[r2SCAN] wurtzite GaAs, gap: HSE06, wavelength: 589, thickness: 500: theoretical EP at the smallest direct gap = 11.00 eV
[r2SCAN+rVV10] rhombohedral Cs3Sc2Cl9 (R3m): net spin moment = 0.00 μB per atom
[r2SCAN] Ba2Mg14Cd3 (R-3m): net spin moment = 0.00 μB per atom
[r2SCAN+U+rVV10] CdI2-type MnI2: largest site-resolved magnetic moment = 4.63 μB, μ_0M_s = 0.00 T, min(E_non-FM) − EFM = -1 meV per magnetic atom; vs observed: ordered moment = 4.6 μB (CdI2 type, for Mn, helimagnetic phase)
[r2SCAN] Li2CdSiO4 (Pmn21): theoretical band gap = 3.48 eV
[r2SCAN] Cs4Al3F13 (P4/mmm): crystal density = 4.48 g/cm3, formation energy ΔEcp relative to the most competing phases = 39 meV per atom, cohesive energy per atom = 4.80 eV/atom
[optB86b-vdW] orthorhombic SnO (Pca21): theoretical band gap = 1.71 eV; vs observed: SnO (P4/nmm): band gap = 0.7 eV (indirect, approximate)
[r2SCAN] cubic RbK2ScF6 (Fm-3m): εp of occupied Rb states = -6.15 eV, energy gap from the top of the Rb p band up to the bottom of the F p band = 3.23 eV
[r2SCAN] orthorhombic AlP2O5N (F222): theoretical smallest direct band-gap energy Eg,dir = 6.05 eV
[r2SCAN] MnFeSi (Pnma): ΔEf = -0.20 eV/atom
[r2SCAN] monoclinic KAgIrF7 (C2/c): theoretical band gap = 0.14 eV
[diffusion Monte Carlo on cohesion (with LDA's fixed nodes)] LiBeAs (P4/nmm): DMC cohesive energy = 3.17 eV/atom
[HSE06] Li6SbAs (P-6m2): net spin moment = 0.00 μB per atom
[r2SCAN] tetragonal Ba2LuBiO6 (I4/m): mean atomic volume = 15.5 A^3/atom
[r2SCAN+rVV10] MgBe3Se4 (P-43m): mean atomic volume = 19.2 A^3/atom
[PBE] monoclinic BeSO4 (Cc): net spin moment = 0.00 μB per atom
[PBE] rhombohedral RbBiSe2 (R-3m): mean atomic volume = 33.1 A^3/atom
[r2SCAN+U+rVV10] orthorhombic K3Mo2O2Cl8 (Fmmm) (remark: the magnetic order is undecided): net spin moment = 0.00 μB per atom
[r2SCAN+rVV10] Bi8B27O36F9 (P1): mean atomic volume = 13.1 A^3/atom
[HSE06+D3] monoclinic ZnSbO2Cl (P21/m): theoretical band gap = 3.92 eV
[r2SCAN+rVV10] NiSi5P4 (I-4): theoretical smallest direct band-gap energy Eg,dir = 0.92 eV
[r2SCAN+rVV10] orthorhombic KBaCd3Bi4 (Cmc21): ΔEf = -0.40 eV/atom
[an independent-particle absorption spectrum (r2SCAN, shifted to HSE06's gap)] LiBaAsP6 (P21/m), gap: HSE06, wavelength: 589, thickness: 500: theoretical blueshift of the optical absorption onset from the electronic band gap = 0.21 eV, polarization-dependent absorption edge shift = 0.09 eV, absorption coefficient at 589 nm = 0.00 per μm, photovoltaic efficiency limit for an absorber thickness of 500 nm = 12.9 %, optical constant n at 589 nm = 3.13, birefringence Δn at 589 nm = 0.171
[r2SCAN] trigonal LiCaYF6 (P3): r²SCAN fraction of the positive part of CTE(300 K) compensated by modes with γi < 0 = 0.0 %